Simulation summary

Crystal & Symmetry & Theory & ΔEf [eV/atom] \\
\hline
Mg3CdF8 & Immm & r²SCAN & -3.5 \\
CdZn3Se3Te & P3m1 & HSE & -0.7 \\
Cd2Zn4S3Te3 & P3m1 & PET-OMAD-S (machine-learned potential) & -0.5 \\
Al2NP & P-4m2 & PET-OMAD-S (machine-learned potential) & -0.8 \\